Simulation summary

o-HfO₂ (Pca2₁), O vacancy paired with Zr substituting for Hf, charge -1, spin 1/2, on the O site with 4 Hf at a mean 2.18 Å, about C1 symmetry, nucleus: O with 3 Hf at 2.11 to 2.22 Å and 1 Zr at 2.16 Å, 2.16 Å from the atom with the most spin by r2SCAN on HSE06 geometries (remark: the electron may be partly the host's own; in a test radical the isotropic part was over 25% off the all-electron value) => isotropic ¹⁷O hyperfine coupling a -6.16 MHz, axial ¹⁷O hyperfine coupling b (A∥ = a + 2b) -2.54 MHz
bare MgO(100), ordered monolayer of the amine C8H19N (R-NH2 → RNH2*, R = octyl), 3.25 molecules per nm², 2 per cell by rev-vdW-DF2 (remark: this kind of calculation missed its lab check; such changes were mostly too negative) => change in work function on coating (the step in the vacuum level, with no band bending) -1.32 eV
wurtzite AlN (P6₃mc), N vacancy paired with Hf substituting for Al, charge +1, spin 1/2, about Cs symmetry, nucleus: N with 4 Al at 1.88 to 1.91 Å, 3.57 Å from the atom with the most spin, mean of 2 alike by r2SCAN on HSE06 geometries (remark: in a test radical the isotropic part was over 25% off the all-electron value) => isotropic ¹⁴N hyperfine coupling a 6.05 MHz, axial ¹⁴N hyperfine coupling b (A∥ = a + 2b) 0.78 MHz
amorphous InZnO_x (In/Zn = 2/1), O atom (neighbours In at 2.08 Å (which has 6 O), In at 2.10 Å (5 O), In at 2.14 Å (5 O); 2.88 Å from the defect) at an O vacancy (charge 0; the missing O was bonded to 3 In; nearest metals In at 1.6 Å, In at 2.0 Å, In at 2.3 Å, In at 3.6 Å and In at 3.6 Å), 1 eV smearing, energy calibration from the experimental ZnO peak position by r2SCAN with a full core hole (remark: not checked against measurements; a learned potential made the glass; it may ionize in a larger cell) => peak cross-section of the O K-edge absorption (1st of 4 peaks) 0.95 Mb, peak cross-section of the O K-edge absorption (2nd of 4 peaks) 0.65 Mb, peak cross-section of the O K-edge absorption (3rd of 4 peaks) 0.62 Mb, peak cross-section of the O K-edge absorption (4th of 4 peaks) 0.51 Mb